RuOsSb$_{4}$ (P2/m) / r2SCAN / per-atom electron population of the occupied Ru(4d) states 7.6 / mean energy of the filled ruthenium 4d states measured from the valence band edge -2.23 eV / per-atom electron population of the occupied Os(5d) states 7.3 / mean energy of the filled osmium 5d states measured from the valence band edge -2.38 eV / per-atom electron population of the occupied Sb(5s) states 1.6 / mean energy of the filled antimony 5s states measured from the valence band edge -9.40 eV
MgPd$_{9}$Cu$_{2}$ (P4/mmm) / r2SCAN / per-atom electron population of the occupied Pd(4d) states 9.4 / occupied Pd 4d band centre relative to E$_{F}$ -2.65 eV / per-atom electron population of the occupied Cu(3d) states 9.8 / occupied Cu 3d band centre relative to E$_{F}$ -2.09 eV